Simulation summary

compound; symmetry; system; method; atomic volume [A^3/atom]
AlGa3N2Sb2; Cm; -; DFT-PBEsol; 18.0
Ga2AlN3; Cm, no. 8; +1.5% biaxial strain in the (001) plane; MACE-MPA-0 (machine-learned potential); 11.6